Calculated properties

RPBE//rev-vdW-DF2 gives the surface reaction CH<sub>3</sub>C(C)C(CH<sub>2</sub>)CH<sub>3</sub>_ads → CH<sub>3</sub>C(C)C(CH)CH<sub>3</sub>_ads + H_ads on single-crystal Ru(0001) an activation barrier relative to the adsorbed reactant of 0.21 eV.